When La1 O9 Sc1 Y4 [Cm, no. 8] is calculated with PBEsol, the E<sub>form</sub> is -3.58 eV/atom. When Ca1 Sr4 Te5 [R-3m, no. 166] is calculated with SevenNet-l3i5 (machine-learned potential), the E<sub>form</sub> is -1.73 eV/atom. When HfPtS3Te [P3m1] is calculated with RPA@r2SCAN, the E<sub>form</sub> is -1.09 eV/atom. We ran PBEsol on Al3 As3 In2 Sb2 [Imm2, no. 44] and found that its E<sub>form</sub> is -0.21 eV/atom. When ZnTlN3O6 [R3] is calculated with vdW-DF-cx (remark: doubtful: it includes the strain energy of another functional's geometry), the E<sub>form</sub> is -0.64 eV/atom. We ran WC on Ba3 O4 Sn1 [Amm2, no. 38] and found that its E<sub>form</sub> is -2.29 eV/atom. In the lab, MoC (simple hexagonal, P-6m2) shows a formation enthalpy of -8.4 kJ/mol (298 K). When rock-salt MoC is calculated with LDA, the E<sub>form</sub> is 0.04 eV/atom. We ran RPA@r2SCAN on C1 O2 [P4<sub>2</sub>/mnm, no. 136] (started as P41212) and found that its E<sub>form</sub> is -1.37 eV/atom. When Co4 Ga2 Mn1 V1 [R3m, no. 160] (R3m order with 75% unlike pairs) is calculated with PBEsol, the E<sub>form</sub> is -0.27 eV/atom. We ran r2SCAN on Ag2 S3 Se1 Sn1 Sr1 [P2, no. 3] and found that its E<sub>form</sub> is -0.86 eV/atom. When Bi1 Co2 Cu2 In2 Sb1 [P1, no. 1] (P1 order with 67% unlike pairs) is calculated with HSE06 (remark: doubtful: it includes the strain energy of another functional's geometry), the E<sub>form</sub> is 0.24 eV/atom. We ran HSE06 on O5 S1 Sn2 [P-42<sub>1</sub>c, no. 114] and found that its E<sub>form</sub> is -1.37 eV/atom. When CsNbCl6 [R-3m] is calculated with PBEsol, the E<sub>form</sub> is -1.55 eV/atom. When Ga1 Li1 Pt1 Ti1 [F-43m, no. 216] is calculated with LDA, the E<sub>form</sub> is -0.85 eV/atom. We ran r2SCAN on Bi2 Li3 Sc1 [P-3m1, no. 164] and found that its E<sub>form</sub> is -0.72 eV/atom. We ran MS-PBEl on Ir2Cu4Al9 [P-3m1] (remark: doubtful: it includes the strain energy of another functional's geometry) and found that its E<sub>form</sub> is -0.48 eV/atom. When Fe1 Pd1 Pt2 [Imm2, no. 44] is calculated with SevenNet-0 (machine-learned potential), the E<sub>form</sub> is -0.09 eV/atom. We ran r2SCAN on Mg2ZrAu2Ga2 [R-3m] and found that its E<sub>form</sub> is -0.53 eV/atom. When Au1 In2 Mg2 Pd1 Zr2 [P-4m2, no. 115] is calculated with r2SCAN+rVV10 (remark: doubtful: it includes the strain energy of another functional's geometry), the E<sub>form</sub> is -0.44 eV/atom. We ran PBEsol on Cl6 Mg1 Si1 [R-3, no. 148] and found that its E<sub>form</sub> is -1.32 eV/atom. When Ba3 Mg4 Sr1 [P4/mmm, no. 123] is calculated with HSE06 (remark: doubtful: it includes the strain energy of another functional's geometry), the E<sub>form</sub> is -0.07 eV/atom. When S7 Sn1 Y4 [P-3m1, no. 164] is calculated with r2SCAN+rVV10, the E<sub>form</sub> is -2.05 eV/atom. We ran r2SCAN+rVV10 on RbLiAg2Te2 [P-3m1] (remark: doubtful: it includes the strain energy of another functional's geometry) and found that its E<sub>form</sub> is -0.67 eV/atom. We ran LAK on Ba1 Cu1 P1 S4 [I-4, no. 82] (remark: doubtful: it includes the strain energy of another functional's geometry) and found that its E<sub>form</sub> is -1.03 eV/atom. When As2 Cs1 Hg4 Rb1 [Pmm2, no. 25] is calculated with HSE06 (remark: doubtful: it includes the strain energy of another functional's geometry), the E<sub>form</sub> is -0.12 eV/atom. When Au2 Ba3 P4 Zn2 [P-3m1, no. 164] is calculated with HSE06 (remark: doubtful: it includes the strain energy of another functional's geometry), the E<sub>form</sub> is -0.86 eV/atom. We ran PBEsol on Al1 Ga1 In2 Pd12 [I4/mmm, no. 139] and found that its E<sub>form</sub> is -0.49 eV/atom. When Pb5 Sn2 Te7 [Immm, no. 71] is calculated with SOGGA (remark: doubtful: it includes the strain energy of another functional's geometry), the E<sub>form</sub> is -0.31 eV/atom. When Co1 Hf2 In1 [P4/mmm, no. 123] (spins ferromagnetic) is calculated with r2SCAN (remark: doubtful: it includes the strain energy of another functional's geometry), the E<sub>form</sub> is -0.26 eV/atom. We ran LDA on Al4 Cu1 Ru1 [C2/m, no. 12] and found that its E<sub>form</sub> is -0.37 eV/atom. We ran LDA on Al1 In1 O8 W2 [P-3m1, no. 164] (remark: doubtful: it includes the strain energy of another functional's geometry) and found that its E<sub>form</sub> is -2.41 eV/atom. We ran optB88-vdW on Ca3TiAl2O9 [P-3m1] (remark: doubtful: it includes the strain energy of another functional's geometry) and found that its E<sub>form</sub> is -3.22 eV/atom.